C1 Sc1 Se1 Y1 in P-3m1, no. 164; hybrid DFT (HSE06); ΔEf -1.35 eV/atom
B1 La1 Ru2 Si2 in P4/mmm, no. 123, in the LaRu2Al2B lattice; DFT (PBEsol); ρλ figure of merit for c-axis transport 12.56 10⁻¹⁶ Ω m²